DFT results

HSE06 ΔSCF on r2SCAN geometries run on amorphous InGaZnO4 quenched at 270 K/ps, O atom (neighbours Zn at 1.99 Å (which has 4 O), Zn at 2.03 Å (4 O), Ga at 2.09 Å (5 O), In at 2.19 Å (6 O); 3.19 Å from the defect) at an O vacancy holding two H (charge 0; as two H on metals; the missing O was bonded to 1 In, 1 Ga and 2 Zn; nearest metals Ga at 1.9 Å, Zn at 2.1 Å, Zn at 3.1 Å, In at 3.3 Å and In at 3.4 Å) (remark: not checked against measurements; a learned potential made the glass; includes a lasting rearrangement of the glass) finished: XPS chemical shift ΔEb of the O 1s level relative to its mean in the defect-free film = 0.24 eV